Simulation summary

crystal  system  method  remark  mean length of the stretching bonds [Å]
a-SiO₂ with 4.1 surface OH sites per nm²  band of the symmetric Si-Cl stretch of Cl bonded to Si (one mode per cell) at the reacting site before the step O-SiHCl2* + H2O → O-SiHCl(OH)* + HCl (earlier: SiHCl3 binds at O-H and loses Cl as HCl), 1.5 nm² per periodic cell  PBEsol  one small patch, and a learned potential made the glass  2.058